DFT results

Crystal & Symmetry & Functional & Free-carrier plasma frequency [eV] & Square root of the mean-square Fermi velocity [×10⁵ m/s] & Bulk resistivity × electron mean free path [×10⁻¹⁶ Ω m²] & Minimum unscreened plasma frequency [eV] & Maximum plasma frequency [eV] & Product of resistivity and electron mean free path along the most favourable axis [×10⁻¹⁶ Ω m²] \\
\hline
NiCoZr$_{2}$ & P2$_{1}$/m & r²SCAN & 3.09 & 2.65 & 15.1 & 2.81 & 3.44 & 13.2 \\
Sn$_{5}$Al$_{2}$Ba$_{5}$ & C2/m & r²SCAN & 2.39 & 4.55 & 41.9 & 1.19 & 3.74 & 18.7 \\
Y$_{7}$P$_{3}$ & P6$_{3}$mc & r2SCAN+rVV10 & 1.47 & 1.75 & 43.4 & 1.15 & 1.95 & 25.6 \\
Mo2IrPt & Pmmm & r²SCAN & 6.13 & 5.65 & 8.64 & 5.07 & 7.20 & 6.50 \\